With r²SCAN, we obtain for interstitial C in Pd2Si [P-62m] (most stable site, C next to 2 Si and 3 Pd) (remark: rough, from a coarse k-mesh) an Ω_rel of 7.2 Å^3. Calculations on Hf on Ga's site next to Zn on Ga's site in β-Ga2O3 [C2/m] (in its lowest form at each charge) with HSE (remark: not checked against measurements) yield a defect relaxation volume in charge state +1 at E_F = E_VBM of 11.9 Å^3 and a charge-state +1 relaxation volume, Fermi level pinned to the conduction band edge of 19.3 Å^3. With r²SCAN, we obtain for Au on Zn's site in zinc-blende ZnS [F-43m] (in its lowest form at each charge) (remark: the spin is unsure; not checked against measurements) a defect relaxation volume in charge state +1 at E_F = E_VBM of 7.0 Å^3, a charge-state +1 relaxation volume, Fermi level pinned to the conduction band edge of 16.4 Å^3, a (dE_f/dε_∥)_min over orientations, (001) biaxial strain, tension positive, q = +1, E_F = E_VBM of -59 meV/%, a largest (most positive) strain derivative of the formation energy among defect orientations, (001) biaxial tension, charge state +1, Fermi level at the valence band maximum of -12 meV/%, a lowest slope of formation energy vs. tensile strain among defect orientations, uniaxial stress along [110], charge +1, Fermi level at the valence band maximum of -57 meV/% and a maximum strain derivative of the defect formation energy over orientations, uniaxial tension along [110], charge state +1, Fermi level at the VBM of -3 meV/%. Calculations on Al on Ge's site next to S on Ge's site in diamond-cubic Ge [Fd-3m] (in its lowest form at each charge) with HSE yield a defect relaxation volume in charge state -1 at E_F = E_VBM of 2.9 Å^3, a charge-state -1 relaxation volume, Fermi level pinned to the conduction band edge of -5.2 Å^3, a (dE_f/dε_∥)_min over orientations, (001) biaxial strain, tension positive, q = -1, E_F = E_VBM of -27 meV/%, a largest (most positive) strain derivative of the formation energy among defect orientations, (001) biaxial tension, charge state -1, Fermi level at the valence band maximum of 2 meV/%, a lowest slope of formation energy vs. tensile strain among defect orientations, uniaxial stress along [110], charge -1, Fermi level at the valence band maximum of -63 meV/% and a maximum strain derivative of the defect formation energy over orientations, uniaxial tension along [110], charge state -1, Fermi level at the VBM of 37 meV/%.